| compound | space group | case | method | remark | work function [eV] |
|---|---|---|---|---|---|
| IrCo5 | P-62m, #189 | (10-10) facet, thickness t = 15.1 Å | DFT (r2SCAN) | - | 4.43 |
| Ir2CoPt | P4mm, #99 | (110) facet, thickness t = 7.6 Å | DFT (LDA) | - | 5.73 |
| Nb4Ru5Zn | P4/mmm, #123 | (110) facet, thickness t = 8.9 Å | DFT (PBEsol) | - | 4.56 |
| RhCoZnSn | F-43m | (110) surface, 8.6 Å film | HISS | doubtful | 4.76 |
| Mn2AlSi | - | (100) slab, thickness t ≈ 8 Å (ordered-cell indices), Zn substitution at the outermost Al sites | DFT (PBEsol) | - | 4.61 |
| Mg4Rh3Cu | I4/mmm, #139 | (100) facet, thickness t = 8.7 Å | DFT (r2SCAN) | - | 4.12 |
| Sc3Ru2PdIn3 | P-62m, #189 | (10-10) facet, thickness t = 13.2 Å | hybrid DFT (HSE06) | - | 3.77 |
| WIr | - | (110) film, about 8 Å thick | TASK | - | 4.12 |